Simulation summary

Calculations on the reaction MoO2(acac)2 → MoC10H14O5* + O* (MoO2(acac)2 = bis(acetylacetonato)dioxomolybdenum) on H-passivated Si(100)-2×1 with each dimer atom bonded to one H (2.36 nm² cell) with r²SCAN+rVV10 (remark: other bonds change too) yield a length of the new O-Si bond in the product (shorter of two) of 1.70 Å and a length of the new O-Si bond in the product (longer of two) of 1.71 Å.